DFT results

β-cristobalite SiO2 [I-42d] by r2SCAN meta-GGA -> conduction-band effective mass 0.55 m0; vs lab value: SiO2 (amorphous): electron mass = 0.5 m_e (film, tunnelling effective mass, thermally grown thin oxide, Fowler-Nordheim tunnelling)
ceria (CeO2) [Fm-3m], (001) in-plane biaxial strain of -1.5% by r2SCAN meta-GGA (remark: doubtful) -> conduction-band effective mass 3.15 m0
Cd3 S1 Te2 [I-4m2] by PBEsol+D3 -> conduction-band effective mass 0.07 m0
Li1 N2 P1 [I-42d], at p = 10 GPa by PBEsol+D3 -> conduction-band effective mass 0.43 m0